Formula & Symmetry & Case & Functional & Calculated energy band gap [eV] \\
\hline
LaTeF & #129 & using the SmTeF cell parameters & HSE06 & 0.68 \\